Calculated properties

Formula, Space group, System, Method, Remark, Result
clean (111) surface of copper, -, "reaction Ru(EtCp)(NC4H4) → Ru(NC4H4)* + EtCp* (Ru(EtCp)(NC4H4) = (ethylcyclopentadienyl)(pyrrolyl)ruthenium), A = 0.88 nm² per cell", rev-vdW-DF2//r2SCAN+rVV10, "r2SCAN+rVV10 missed its lab check on barriers; a lower, reacted state exists; crowded by its periodic images; the saddle may be that of another motion", energy barrier with respect to the adsorbed state 2.48 eV
"a rearranged form of fluorinated β-Ga2O3(010), with terminal F and bridging F, after replacing 1.5 O per nm² by 2 F each", -, 1.37 nm² cell, r2SCAN+rVV10, from a provisional projection, "ICOHP_avg of unbroken back bonds to F and O (pre-modification, surface Ga that bonds to 1 added F) -4.55 eV; ICOHP averaged over the intact back bonds from surface Ga carrying 1 added F to its F and O neighbors, after modification -4.54 eV"
VAl3, #139, "D0_22-ordered, no deviation from stoichiometry", PBEsol + transition-state theory with r2SCAN vibrations, the same calculation in r2SCAN missed its lab check on diffusion in compounds; a lower path may exist, "diffusion activation energy Q of Al in the c direction at 300 °C (net atomic transport, not tracer) 2.93 eV; log₁₀ of the c-axis Al diffusivity for net mass transport (not the tracer diffusivity) in cm²/s at 100 °C -40.2; log₁₀ of the c-axis Al diffusivity for net mass transport (not the tracer diffusivity) in cm²/s at 300 °C -26.4; log₁₀ of the c-axis Al diffusivity for net mass transport (not the tracer diffusivity) in cm²/s at 400 °C -22.6"
reactant complex of the gas-phase reaction MoO2Br2 + Si(OOH)(OSiH3)3 → MoO2(OOSi(OSiH3)3)Br + HBr, -, singlet; second reactant: a molecular model of a hydroperoxide; surface modeled: silica, PW6B95-D3(BJ)//ωB97X-D3(BJ), not checked against measurements, "H_rel (298 K, separated reactants as zero) -52.3 kJ mol⁻¹"
cyclo-CH2CH2CH2CH2CH2 adsorption structure on Ru(0001), -, -, r2SCAN+rVV10//rev-vdW-DF2, the same calculation in rev-vdW-DF2 missed its lab check, E_ads (negative if bound) -0.79 eV; formation energy referenced to gas-phase CH4 and H2 3.14 eV
amorphous InGaZnO4 with a low mass density of 4.75 g cm⁻³, -, "In atom (bonded to 5 O; 3.90 Å from the defect) at an O vacancy (charge +2; the missing O was bonded to 1 In and 2 Ga; nearest metals Ga at 1.9 Å, Ga at 2.0 Å, In at 2.4 Å, Ga at 3.3 Å and Ga at 3.5 Å)", HSE06 on r2SCAN geometries, "such values missed their lab check, which had only other elements; a learned potential made the glass", nuclear quadrupole interaction constant C_Q(¹¹⁵In) -194 MHz
amorphous In-Ga-Zn-O (In:Ga:Zn = 1:1:2), -, "O atom (neighbours Ga at 1.85 Å (which has 3 O), Ga at 1.86 Å (4 O), Zn at 1.97 Å (4 O); 3.17 Å from the defect) at an O vacancy (charge +1; the missing O was bonded to 1 Ga and 2 Zn; nearest metals Ga at 1.9 Å, Zn at 2.1 Å, Zn at 2.5 Å, Zn at 3.2 Å and Ga at 3.3 Å)", r2SCAN, a learned potential made the glass; this form is never the stable one in HSE06, integrated s spin density within the atom's PAW sphere 0.005 electrons; p-orbital spin population in the atom's PAW sphere 0.053 electrons
a free-standing (101) film of 6 cation layers cut from tetragonal (P42/nmc) HfO2, -, "indexed on a 3.6 × 3.6 × 5.2 Å cell, with 2 H2O taken up on each face per 45 Å² cell", r2SCAN on r2SCAN+rVV10 geometries, the same calculation in r2SCAN+rVV10 missed its lab check, "surface energy per unit area (mean of both faces, relative to the crystal and free H2O at 0 K) 0.24 J/m²; E_ads per H2O on the clean slab (negative if exothermic) -1.497 eV"
bare Mo(110), -, "Si atom (in SiH; bonded to H, and to 3 Mo of the surface; one of 2 alike) of the adsorbed product of the step Si2H6 → SiH3* + SiH3*, coverage 0.89 per nm²", r2SCAN ΔSCF on r2SCAN+rVV10 geometries, "its lab check passed, but had no case like this; the product may have lower forms", Si 2p3/2 core-electron binding energy (CEBE) from EF on a scale anchored to one measured line 99.76 eV
wurtzite Al0.83Sc0.17N doped with 8.33% In on the cation sites, -, "0 GPa, Al36Sc8In4N48 quasirandom supercell, single configuration", r2SCAN, not checked against measurements, lattice parameter a 3.217 angstrom; unit-cell dimension along the c axis 5.079 angstrom
"slab model of the orthorhombic Pca21 Hf0.5Zr0.5O2 (011) surface (free-standing, 6 cation layers)", -, "polar c axis, alternating Hf/Zr planes, (1×2) surface cell, 1 O²⁻ added to the positive face and as many removed from the negative face per 75 Å²", r2SCAN+rVV10, not checked against measurements, "effective coordination number (ECN) in cation layer 1, counting from the positively polarised face 5.2; effective coordination number (ECN) in cation layer 2, counting from the positively polarised face 6.8; effective coordination number (ECN) in cation layer 3, counting from the positively polarised face 6.8; effective coordination number (ECN) in cation layer 4, counting from the positively polarised face 6.2; effective coordination number (ECN) in cation layer 5, counting from the positively polarised face 6.5; effective coordination number (ECN) in cation layer 6, counting from the positively polarised face 5.1"
(10-10)-oriented 180° domain wall in CuBr with the wurtzite structure, -, "IDB* (zigzag) inversion domain wall, biaxial strain -3% normal to the polar axis", r2SCAN+rVV10, -, mean Cu bond length inside a domain 2.416 angstrom; ⟨d(Cu)⟩ at the DW 2.478 angstrom
SiMe3(OH) adsorbed on amorphous SiO2 with 4.1 OH per nm², -, associative (non-dissociative) adsorption at 0.69 nm⁻², r2SCAN+rVV10, "this method missed its lab check; one small patch, and a learned potential made the glass; the surface is metastable, as it has a lower form", adsorption energy E_ads (negative = exothermic) -1.13 eV
substitutional copper on an nickel site in a-Ni60Nb40, -, average over sites, r2SCAN, a learned potential made the glass, QB(Cu) -0.57 e; Bader atomic volume of Cu 13.3 Å3; Cu magnetic moment 0.0 μ_B; first-neighbour distance of the Cu atom 2.34 angstrom
gaseous MgCp2, -, name: bis(cyclopentadienyl)magnesium, ωB97M-V//ωB97X-D3(BJ), -, C 2p character of the orbital vacated on vertical ionization 99 %; r.m.s. radius of the orbital that loses an electron on vertical ionisation 2.5 angstrom
pristine rhodium (111) substrate, -, "intact adsorbed N2, surface coverage 1.01 nm⁻²", r2SCAN on r2SCAN+rVV10 geometries, -, work function with the adsorbate present 5.18 eV
sinoite (Si2N2O), -, "titanium dopant on a silicon site, charge -2, spin 1, about C1 symmetry, nucleus: Ti with 1 O at 1.91 Å and 3 N at 2.05 to 2.08 Å, part of the defect and with the most spin", DD-PBE0 on HSE06 geometries, "transition-metal guests' couplings missed their lab check; this charge is never the stable one; the ground state is unsure; the orbital term is left out, and may be large", A_dip(⁴⁷Ti) (A∥ = A_iso + 2A_dip) 5.76 MHz
amorphous In-Ga-Zn-O (In:Ga:Zn = 10:1:1), -, "O atom (bonded to 3 In; 3.26 Å from the defect) at interstitial H (charge -1; as a hydroxyl; nearest metals In at 2.6 Å, In at 2.6 Å, In at 2.8 Å, In at 2.9 Å and In at 3.0 Å)", LAK on r2SCAN geometries, "such values missed their lab check; a learned potential made the glass; it may ionize in a larger cell; metals trap two of the electrons, and in HSE06 such forms are almost never as stable as charge +1; includes a lasting rearrangement of the glass", NQCC C_Q for ¹⁷O 5.13 MHz
a-InGaO (In:Ga = 3:1), -, "O atom (bonded to 2 In and 1 Ga; 2.58 Å from the defect) at an O vacancy (charge +2; the missing O was bonded to 4 In and 1 Ga; nearest metals Ga at 2.2 Å, In at 2.2 Å, In at 2.4 Å, In at 2.5 Å and In at 2.6 Å)", HSE06 on r2SCAN geometries, such values missed their lab check; a learned potential made the glass; includes a lasting rearrangement of the glass, NQCC C_Q for ¹⁷O 4.93 MHz
cubic Laves phase Ni2Y, -, at the r2SCAN equilibrium geometry, r2SCAN, -, G/A (ballistic) across (001) 0.318 ×10¹⁵ S/m²; G/A (ballistic) across (110) 0.334 ×10¹⁵ S/m²; G/A (ballistic) across (111) 0.343 ×10¹⁵ S/m²
"bare silicon (001) wafer surface, 2×1 reconstructed", -, "reaction SiHCl(g) → SiHCl* (addition to dangling bonds; the Si atom bridges the two sites) at the two atoms of one dimer (bare Si and bare Si), A = 2.36 nm² per surface cell", rev-vdW-DF2//r2SCAN+rVV10, not checked against measurements, "reaction energy with the separated reactants as the zero of energy, to the product -2.78 eV"
NH3* on the Mo/N-terminated β-Mo2N(001) surface, -, -, rev-vdW-DF2, this method missed its lab check on binding energies; the program warned about an electronic state, "ΔG_ads (harmonic approximation, 200 °C, 10 Pa) -0.16 eV; ΔG_ads (harmonic approximation, 300 °C, 10 Pa) 0.06 eV; ΔG_ads (harmonic approximation, 400 °C, 10 Pa) 0.27 eV"
4H-SiC, -, "iron at an interstitial site, overall spin moment 0 μB when the defect charge is +2, 1 μB when it is +1, metastable arrangement when it is +1", r2SCAN + one-dimensional multiphonon theory with HSE06 coupling, "such values missed their lab check badly, and real capture can be far faster", "direct nonradiative multiphonon hole capture cross section at T = 300 K, initial charge state +1 3e-20 cm²"
conversion of the SiH2OC(CH3)(CHC(CH3)(O)) adsorbate to acetylacetonate and SiH2 adspecies at the Si-terminated (011) face of PtSi (Miller indices for a unit cell with b < a < c), -, acac: acetylacetonate, r2SCAN+rVV10//rev-vdW-DF2, the same calculation in rev-vdW-DF2 missed its lab check; a much lower path may exist, energy barrier for the surface reaction from the adsorbed initial state 1.30 eV